Task: estimate the DFT (PBE) result for RuFe₂Pt (space group P4/mmm, No. 123) (remark: not the ground state).
Answer: density of electronic states g(E) within roughly 0.2 eV on either side of the Fermi level 1.630 states/eV per atom, spin polarization near the Fermi level -22.02 % and largest local spin magnetic moment μ_spin 2.921 Bohr magnetons

Task: estimate the LDA (VWN) result for omega-phase Nb (remark: doubtful: the average over energy may be far from the value at the Fermi level itself, and can even change the other way).
Answer: density of electronic states g(E) within roughly 0.2 eV on either side of the Fermi level 0.918 states/eV per atom

Task: estimate the DFT (LDA) result for Ge5Sn (space group I-4m2) (remark: doubtful).
Answer: density of electronic states g(E) within roughly 0.2 eV on either side of the Fermi level 0.053 states/eV per atom

Q: What does DFT (r2SCAN) give for PdNi₃Si₄ (space group Pm, No. 6) (-1.2% uniaxial strain along [001])?
A: The density of electronic states g(E) within roughly 0.2 eV on either side of the Fermi level is 0.242 states/eV per atom, the total energy per atom referenced to zero strain is 1.006 meV atom⁻¹ and the uniaxial stress (tension positive) is -2.020 GPa.

Task: estimate the DFT (PBE) result for Mg2Ag3Zn (space group R-3m).
Answer: density of electronic states g(E) within roughly 0.2 eV on either side of the Fermi level 0.361 states/eV per atom

Task: estimate the DFT (LDA) result for VS₂ (space group P3̄m1, No. 164).
Answer: density of electronic states g(E) within roughly 0.2 eV on either side of the Fermi level 0.714 states/eV per atom and mean Fermi velocity ⟨v_F⟩ 3.240 10⁵ m/s

Q: What does DFT (r2SCAN) give for GdGa3B3 (space group R3m) (remark: doubtful)?
A: The density of electronic states g(E) within roughly 0.2 eV on either side of the Fermi level is 0.343 states/eV per atom and the spin polarization near the Fermi level is -18.67 %.

Q: What does DFT (LDA) give for Ag (space group Fm-3m)?
A: The density of electronic states g(E) within roughly 0.2 eV on either side of the Fermi level is 0.270 states/eV per atom and the mean Fermi velocity ⟨v_F⟩ is 14.01 10⁵ m/s.

In the lab, TiAl (γ, P4/mmm) shows a shear modulus of 70.1 GPa, a Young's modulus of 175 GPa and a Poisson's ratio of 0.238.
Q: What does DFT (r2SCAN) give for gamma TiAl?
A: The density of electronic states g(E) within roughly 0.2 eV on either side of the Fermi level is 0.793 states/eV per atom, the mean Fermi velocity ⟨v_F⟩ is 4.092 10⁵ m/s, the VRH shear modulus G is 77.12 GPa, the aggregate Young's modulus Y (VRH) is 191.0 GPa, the ν (Hill average) is 0.238 and the polycrystalline P-wave velocity is 7.614 km/s.

Task: estimate the PBE+rVV10L result for FeMn3Zn4 (space group P4/mmm) (+3% biaxial strain in the (001) plane, other dimensions held).
Answer: density of electronic states g(E) within roughly 0.2 eV on either side of the Fermi level 0.667 states/eV per atom, spin polarization near the Fermi level -45.43 % and largest local spin magnetic moment μ_spin 3.029 Bohr magnetons

Task: estimate the AM05 result for CSi₃ (space group P3m1, No. 156).
Answer: density of electronic states g(E) within roughly 0.2 eV on either side of the Fermi level 0.236 states/eV per atom and mean Fermi velocity ⟨v_F⟩ 5.646 10⁵ m/s

Task: estimate the DFT (PBE) result for Ir₄GeSi₃ (space group R3, No. 146) (remark: doubtful).
Answer: density of electronic states g(E) within roughly 0.2 eV on either side of the Fermi level 0.098 states/eV per atom

Task: estimate the WC result for CaMnSn (space group P4/nmm) (remark: not the ground state).
Answer: density of electronic states g(E) within roughly 0.2 eV on either side of the Fermi level 0.789 states/eV per atom, spin polarization near the Fermi level -18.64 % and largest local spin magnetic moment μ_spin 3.299 Bohr magnetons

Q: What does LAK give for BaSrCrBiO₆ (space group F4̄3m, No. 216)?
A: The density of electronic states g(E) within roughly 0.2 eV on either side of the Fermi level is 0.638 states/eV per atom, the spin polarization near the Fermi level is 86.61 % and the largest local spin magnetic moment μ_spin is 1.509 Bohr magnetons.

Q: What does DFT (LDA) give for TaMoSe₄ (space group P6̄m2, No. 187)?
A: The density of electronic states g(E) within roughly 0.2 eV on either side of the Fermi level is 0.442 states/eV per atom.

Task: estimate the PBE+D3(BJ) result for Hf₂TaS₃Se₃ (space group P3m1, No. 156).
Answer: density of electronic states g(E) within roughly 0.2 eV on either side of the Fermi level 0.290 states/eV per atom

Task: estimate the DFT (r2SCAN) result for Hf₂NbSe₆ (space group Immm, No. 71).
Answer: density of electronic states g(E) within roughly 0.2 eV on either side of the Fermi level 0.782 states/eV per atom

Q: What does AM05 give for TiTaSiGe (space group Pmmm, No. 47) (-1.5% biaxial strain in the (001) plane) (remark: doubtful: the average over energy may be far from the value at the Fermi level itself, and can even change the other way)?
A: The density of electronic states g(E) within roughly 0.2 eV on either side of the Fermi level is 0.536 states/eV per atom.

Q: What does revPBE give for La₂TiScO₆ (space group P4/mmm, No. 123) (on the lattice of La2TiFeO6)?
A: The density of electronic states g(E) within roughly 0.2 eV on either side of the Fermi level is 0.352 states/eV per atom.

Task: estimate the DFT (r2SCAN) result for Ba₂ZrSnSe₆ (space group P4/mmm, No. 123).
Answer: density of electronic states g(E) within roughly 0.2 eV on either side of the Fermi level 0.351 states/eV per atom

Q: What does DFT (r2SCAN) give for Sn₂Cd₂SeTe₃ (space group Pmm2, No. 25) (+2.4% uniaxial strain along [001])?
A: The density of electronic states g(E) within roughly 0.2 eV on either side of the Fermi level is 0.175 states/eV per atom.

Q: What does DFT (r2SCAN) give for LiMgPtSn (space group F4̄3m, No. 216)?
A: The density of electronic states g(E) within roughly 0.2 eV on either side of the Fermi level is 0.258 states/eV per atom and the mean Fermi velocity ⟨v_F⟩ is 10.10 10⁵ m/s.

Task: estimate the DFT (PBE) result for Hf3TiCN3 (space group P4mm).
Answer: density of electronic states g(E) within roughly 0.2 eV on either side of the Fermi level 0.326 states/eV per atom

Task: estimate the PW91 result for Sn₂C₅Si (space group R3m, No. 160).
Answer: density of electronic states g(E) within roughly 0.2 eV on either side of the Fermi level 0.072 states/eV per atom

Task: estimate the revTPSS result for D023 ZrAl₃ (space group I4/mmm, No. 139).
Answer: density of electronic states g(E) within roughly 0.2 eV on either side of the Fermi level 0.271 states/eV per atom

Q: What does DFT (r2SCAN) give for RuNi3CuAl5 (space group P4mm) (+1.2% shear strain between [100] and [001])?
A: The density of electronic states g(E) within roughly 0.2 eV on either side of the Fermi level is 0.305 states/eV per atom, the total energy per atom referenced to zero strain is 0.623 meV atom⁻¹ and the shear component of the stress tensor is 1.386 GPa.

Task: estimate the WC result for MnFePtNi (space group Pmmm, No. 47) (+2.4% uniaxial strain along [100], other dimensions held).
Answer: density of electronic states g(E) within roughly 0.2 eV on either side of the Fermi level 1.127 states/eV per atom, spin polarization near the Fermi level -37.25 % and largest local spin magnetic moment μ_spin 3.334 Bohr magnetons

Q: What does DFT (PBEsol) give for Mg6AuCu (space group P4/mmm)?
A: The density of electronic states g(E) within roughly 0.2 eV on either side of the Fermi level is 0.342 states/eV per atom.

Task: estimate the LAK result for GaSb (space group I4̄m2, No. 119) (-2.25% uniaxial strain along [110]).
Answer: density of electronic states g(E) within roughly 0.2 eV on either side of the Fermi level 0.395 states/eV per atom, mean Fermi velocity ⟨v_F⟩ 11.75 10⁵ m/s and uniaxial stress (tension positive) -1.908 GPa

Q: What does r2SCAN+rVV10 give for RuO₂ (space group P4₂/mnm, No. 136) (+2.4% biaxial strain in the (001) plane, other dimensions held)?
A: The density of electronic states g(E) within roughly 0.2 eV on either side of the Fermi level is 0.545 states/eV per atom.

Q: What does DFT (PBEsol) give for Ni₃Cd₃Se₄ (space group Pm, No. 6)?
A: The density of electronic states g(E) within roughly 0.2 eV on either side of the Fermi level is 0.487 states/eV per atom.

Task: estimate the WC result for cubic Nb₃Sn.
Answer: density of electronic states g(E) within roughly 0.2 eV on either side of the Fermi level 1.447 states/eV per atom